ScPt2Al (P63/mmc) (temperature: 1600) was studied in PET-MAD, where its maximum minus minimum axial CTE (300–1600 K, uMLIP MD) equals 10.0 10⁻⁶/K.